TiTe5 in Cmcm, (021) surface, ending in half a plane of Te over half a plane of Te and Te / r²SCAN+rVV10 / work function 4.62 eV
chalcopyrite ZnGeP₂ in I4̄2d, no. 122, Ge and Zn on each other's sites, charge: 0 / r²SCAN / energy to exchange two nearby atoms 1.06 eV
Ti₃Mn₃SiAs₂(101̄0) in P6̄2m, no. 189, terminated by Ti over As / r²SCAN / moment within spheres of topmost atoms (Ti) 1.18 μB / moment within spheres of topmost atoms (Mn) 3.58 μB
ZnTi(BO3)2 in P21/c, O vacancy, site 4e at 0.06 0.67 0.9, in the growth that favours it most / r²SCAN with HSE06 band edges (remark: further charges may be stable) / formation energy with Fermi level at valence band top (charge +2) -4.63 eV / formation energy with Fermi level at valence band top (charge +1) -1.17 eV / formation energy with Fermi level at valence band top (charge 0) 2.32 eV